DFT results

r2SCAN meta-GGA run on amorphous Ga-Zn oxide (Ga:Zn = 5:1), Ga atom (bonded to 4 O; 2.46 Å from the defect) at interstitial H (charge +1; as a hydroxyl; nearest metals Ga at 2.4 Å, Ga at 2.5 Å, Ga at 2.5 Å, Zn at 3.0 Å and Ga at 3.1 Å) (remark: such values missed their lab check; a learned potential made the glass) finished: ⁷¹Ga QCC (C_Q) = 13.5 MHz, η (EFG) = 0.37
HSE06 on r2SCAN geometries run on a-InGaZnO (In:Ga:Zn = 1:4:1), Ga atom (bonded to 4 O; 3.08 Å from the defect) at interstitial H (charge -1; as H on metal; nearest metals Zn at 1.7 Å, Zn at 1.7 Å, Ga at 2.6 Å, Ga at 3.1 Å and In at 3.3 Å) (remark: such values missed their lab check; a learned potential made the glass; usually not the lowest form at this charge) finished: ⁷¹Ga QCC (C_Q) = 18.3 MHz